formula & space group & theory & result \\
\hline
RaPdPoO$_{6}$ & No. 149 & r2SCAN & r2SCAN band gap before spin-orbit correction 1.83 eV \\
rubidium thallium indium iodide RbTlIn$_{2}$I$_{6}$ & No. 146 & r2SCAN+rVV10 & mean Bader charge on rubidium atoms 0.86 e; mean Bader charge on thallium atoms 0.65 e; mean Bader charge on indium atoms 0.93 e; mean Bader charge on iodine atoms -0.56 e \\
Sc3Au2Ga3 & Cmcm & r2SCAN & spectral extent of optical hyperbolicity 0.00 eV; absorptive part ε$_{2}$ of the interband dielectric function averaged from 800 to 2500 nm 41 \\
potassium rhodium sulfide K$_{2}$RhS$_{2}$ & No. 71 & r2SCAN & E$_{form}$ -0.98 eV atom⁻¹ \\
Ti$_{9}$NbAl$_{2}$ intermetallic & No. 123 & r2SCAN & net magnetization 0.00 μB/atom \\
NiIn(BO$_{3}$)$_{2}$ & No. 2 & r2SCAN+U & electron effective mass along an axis tilted 8 degrees from [1$\bar{1}$0] 1.0 mₑ; m$_{e}$* at 18° from c 3.0 mₑ; electron effective mass m* along a direction tilted 26° from the reciprocal axis b* 18 mₑ \\
Sc$_{6}$C$_{2}$OS$_{3}$ & No. 12 & r2SCAN & E$_{form}$ -1.95 eV atom⁻¹ \\
Pd$_{7}$Pt$_{3}$Cu$_{2}$ intermetallic & No. 10 & r2SCAN & net magnetization 0.14 μB/atom \\
rubidium scandium fluoride Rb$_{3}$Sc$_{2}$F$_{9}$ & No. 167 & r2SCAN shifted to the HSE06 gap & n$_{∞}$ 1.46; high-frequency dielectric constant ε$_{∞}$ 2.14; real refractive index (589 nm) 1.47; Δn(λ → ∞) 0.021; birefringence at 589 nm 0.022; Abbe's number 91 \\
cesium titanium fluoride CsTiF$_{4}$ & No. 129 & r2SCAN+U & largest spin magnetic moment in an atom-centered sphere 0.70 Bohr magnetons; average spin splitting in the highest 1 eV of occupied states 0.003 eV; average spin splitting in the lowest 1 eV of unoccupied states 0.002 eV \\
platinum aluminum silicide PtAlSi & No. 216 & r2SCAN & cell volume per atom 16.2 A^3/atom \\
potassium erbium copper selenide KEr$_{2}$CuSe$_{4}$ & No. 63 & r2SCAN & average volume of potassium atoms by Bader partitioning 20.2 Å3; average volume of erbium atoms by Bader partitioning 15.7 Å3; average volume of copper atoms by Bader partitioning 14.4 Å3; average volume of selenium atoms by Bader partitioning 33.5 Å3 \\
calcium bismuth antimonide Ca$_{4}$Bi$_{2}$Sb & No. 122 & HSE06 & calculated band gap 0.00 eV \\
Y$_{2}$CoRhGa$_{4}$ intermetallic & No. 38 & r2SCAN & stiffness coefficient c$_{11}$ 135 GPa; stiffness coefficient c$_{12}$ 117 GPa; stiffness coefficient c$_{13}$ 64.7 GPa; stiffness coefficient c$_{22}$ 165 GPa; stiffness coefficient c$_{23}$ 68.5 GPa; stiffness coefficient c$_{33}$ 119 GPa \\
thallium oxychloride & No. 59 & r2SCAN+rVV10 shifted to the HSE06 gap & calculated absorption onset energy minus bandgap 0.65 eV; lowest photon energy with direct absorption coefficient α$_{dir}$ ≥ 10 μm⁻¹ 2.95 eV; linear absorption coefficient (direct transitions, 589 nm) 0.00 per μm; theoretical maximum power conversion efficiency of a 0.5 μm thick solar cell from direct absorption 9.6 % \\
C$_{10}$H$_{15}$N$_{3}$O$_{8}$ & No. 1 & r2SCAN+rVV10 & effective mass of electrons 12.00 mₑ \\
Sr2PtZn3Sn4 & P-4m2 & r2SCAN & σ$_{abs}$/V for a small spherical nanoparticle in water at λ = 400–700 nm 16 μm²/μm³; σ$_{abs}$/V for a small spherical nanoparticle in water at λ = 700–1350 nm 7.1 μm²/μm³ \\
Ti2Fe3Si & P63/mmc & r2SCAN & absorptive part ε$_{2}$ of the interband dielectric function averaged from 800 to 2500 nm 48 \\
Hf4Co3Ir & R-3m & r2SCAN & Ir local moment 0.23 Bohr magnetons \\
titanium vanadium carbide TiV$_{2}$C$_{2}$ & No. 166 & r2SCAN & shear modulus G 139 GPa; Young's modulus E 349 GPa; Poisson coefficient 0.25; ρ$_{calc}$ 5.46 g/cm^3; hydrostatic bulk modulus 237 GPa; A^U 0.48 \\
Sc10RuZn3 & P63/mmc & r2SCAN & Sc 3d partial density of states at the Fermi level per eV per Sc atom 0.76; Ru 4d partial density of states at the Fermi level per eV per Ru atom 0.16; Zn 3d partial density of states at the Fermi level per eV per Zn atom 0.013 \\
hafnium niobium gallium carbide Hf$_{2}$Nb$_{4}$Ga$_{3}$C$_{3}$ & No. 15 & r2SCAN & electron occupation of the 5d subshell per hafnium atom 2.9; hafnium 5d band centre (filled states only, Fermi level at zero) -3.16 eV; electron occupation of the 4d subshell per niobium atom 4.1; niobium 4d band centre (filled states only, Fermi level at zero) -3.23 eV; electron occupation of the 4s subshell per gallium atom 1.1; gallium 4s band centre (filled states only, Fermi level at zero) -6.44 eV \\
lanthanum iridium silicide La$_{3}$Ir$_{3}$Si & No. 12 & r2SCAN & plasma frequency 2.18 eV; root mean square (RMS) electron velocity on the Fermi surface 2.87 ×10⁵ m/s; bulk resistivity × electron mean free path 32.2 ×10⁻¹⁶ Ω m²; minimum unscreened plasma frequency 1.70 eV; maximum plasma frequency 2.54 eV; resistivity × MFP along the best axis 23.9 ×10⁻¹⁶ Ω m² \\
C$_{8}$H$_{6}$FKO$_{3}$ & No. 14 & r2SCAN+rVV10 & electric field gradient V$_{zz}$ at K 1.22 ×10²¹ V/m²; EFG asymmetry parameter η at the K site 0.49; magnitude of the K quadrupole coupling constant 1.78 MHz; highest nuclear quadrupole resonance frequency of potassium 0.925 MHz; electric field gradient V$_{zz}$ at F 27.7 ×10²¹ V/m²; EFG asymmetry parameter η at the F site 0.17 \\